* ordered Cd<sub>0.6</sub>Hg<sub>0.4</sub>Se<sub>0.2</sub>Te<sub>0.8</sub> (space group R3m, no. 160), neutral Cd vacancy (next to 1 Se and 3 Te), 40-atom cell, from the pure elements: r2SCAN ΔE<sub>f</sub> 2.7 eV
* YNi<sub>5</sub>B<sub>2</sub> (space group Immm, no. 71), neutral Y vacancy, 32-atom cell, from the pure elements: r2SCAN+SOC ΔE<sub>f</sub> 4.6 eV
* CoGa<sub>4</sub>Al (space group I4/mcm, no. 140), neutral Ga on the Al site, 24-atom cell, from the pure elements: PBEsol ΔE<sub>f</sub> 0.1 eV
* Sr8PtBi5 (space group I-4), neutral Bi-on-Sr antisite (3-fold site), 28-atom cell, from the pure elements: HSE06 (remark: doubtful: it includes the strain energy of another functional's geometry) ΔE<sub>f</sub> 1.6 eV
* Si<sub>3</sub>CGe<sub>2</sub> (space group C222<sub>1</sub>, no. 20), neutral C on the Si site (next to 1 C), 24-atom cell, from the pure elements: vdW-DF3-opt2 (remark: doubtful: it includes the strain energy of another functional's geometry) ΔE<sub>f</sub> 2.4 eV
* CuIn4AlO8 (space group F-43m), neutral H interstitial, 28-atom cell, from the pure elements: PBEsol ΔE<sub>f</sub> 0.1 eV
* Hf<sub>4</sub>Zr<sub>3</sub>C<sub>7</sub> (space group R-3m, no. 166), neutral Zr vacancy (site 2 of 2), 42-atom cell, from the pure elements: PBEsol ΔE<sub>f</sub> 9.7 eV
* LuFe2Si2 (space group I4/mmm), neutral Si vacancy, 25-atom cell, from the pure elements: r2SCAN (remark: doubtful) ΔE<sub>f</sub> 1.8 eV
* ZrTi<sub>4</sub>VN<sub>6</sub> (space group P1, no. 1), neutral vanadium on the Ti site (site 2 of 4), 36-atom cell, from the pure elements: SevenNet-l3i5 (machine-learned potential) ΔE<sub>f</sub> 1.4 eV
* TaNbC2 (space group P31m), neutral Nb interstitial, 36-atom cell, from the pure elements: r2SCAN+SOC (remark: doubtful: it includes the strain energy of another functional's geometry) ΔE<sub>f</sub> 0.9 eV
* Cu<sub>5</sub>Ge (space group C2/m, no. 12), neutral Cu vacancy (site 1 of 3), 36-atom cell, Cu-rich: r2SCAN+D3(BJ)-ATM (remark: doubtful: it includes the strain energy of another functional's geometry) ΔE<sub>f</sub> 1.0 eV
* ordered Cd<sub>0.4</sub>Hg<sub>0.6</sub>Se<sub>0.4</sub>Te<sub>0.6</sub> (space group Cm, no. 8), neutral Se on the Te site (next to 1 Cd and 3 Hg), 30-atom cell, from the pure elements: rMS-RPBEl ΔE<sub>f</sub> 0.0 eV